First-principles data

Compound, Space group, System, Theory, High-frequency dielectric constant used as input to AMSET
CdGaSbS, Pmn2₁, "temperature: 300, bands: hse06, carriers: holes, doping: 19", perturbation theory (r²SCAN), 9.2